First-principles data

[r2SCAN] orthorhombic Gd2Al (Pnma): Gd 5d projected DOS at the Fermi level (states/eV per Gd atom) = 0.81, Gd 4f projected DOS at the Fermi level (states/eV per Gd atom) = 0.030, Al 3p projected DOS at the Fermi level (states/eV per Al atom) = 0.53
[r2SCAN] Ba2Pt3AuIn4 (P-4m2): calculated band gap with SOC = 0.00 eV
[r2SCAN+U shifted to the HSE06 gap] Na3FeIn2O6 (C2/m): RI (λ = 589 nm, ⊥ ab plane) = 1.87, refractive index at 589 nm in a direction 4° from the b axis = 1.99, index of refraction at 589 nm along a principal axis tilted 4° from a = 2.00
[r2SCAN] monoclinic La2Ni3Si2 (C2/m): free-carrier plasma frequency = 3.75 eV, RMS Fermi velocity = 3.92 ×10⁵ m/s, ρλ = 14.5 ×10⁻¹⁶ Ω m², plasma frequency along the direction where it is lowest = 2.75 eV, maximum Drude plasma frequency = 5.05 eV, figure of merit ρλ along the optimal transport axis = 8.34 ×10⁻¹⁶ Ω m²
[r2SCAN+rVV10] triclinic C15H12N4O2 (P-1): average C Bader charge = 0.20 e, average H Bader charge = 0.07 e, average O Bader charge = -0.54 e, average N Bader charge = -0.70 e
[r2SCAN+U] cubic Ba2NiPuO6 (Fm-3m): E_f = -2.77 eV/atom
[r2SCAN+U+rVV10] monoclinic CsRbMnBr4 (P2_1/m): valence-band separation Ev1 − Ev2 within the VBM spin channel = 0.24 eV
[r2SCAN+rVV10] Tl2YbP2S7 (C2/m): 3p orbital population per P atom (occupied states) = 2.9, 3p orbital population per S atom (occupied states) = 4.5, VBM-referenced center of mass of the occupied S 3p partial DOS = -2.22 eV
[r2SCAN] orthorhombic Zr2Co2Si (Cmmm): d ln M/d ln V = 3.59, K = 121 GPa
[r2SCAN] orthorhombic Y2Au3Zn9 (Cmcm): average Y Bader charge = 1.70 e, average Au Bader charge = -1.24 e, average Zn Bader charge = 0.04 e
[r2SCAN] cubic MnNiCuGa (F-43m): 3d orbital population per Mn atom (occupied states) = 5.7, barycentre of the filled part of the Mn 3d band referenced to the Fermi energy = -3.10 eV, 3d orbital population per Ni atom (occupied states) = 8.9, barycentre of the filled part of the Ni 3d band referenced to the Fermi energy = -1.86 eV, 3d orbital population per Cu atom (occupied states) = 9.7, barycentre of the filled part of the Cu 3d band referenced to the Fermi energy = -3.23 eV
[r2SCAN] CePa2Pu3P6 (C2/m): E_f = -1.56 eV/atom